DFT-PBE predicts that PtBiTe (#198) has a ΔEf of -0.34 eV per atom. DFT-PBE gives SnGe2Si3N8 (Pm) (remark: doubtful: it includes the strain energy of another functional's geometry) a ΔEf of -0.45 eV per atom.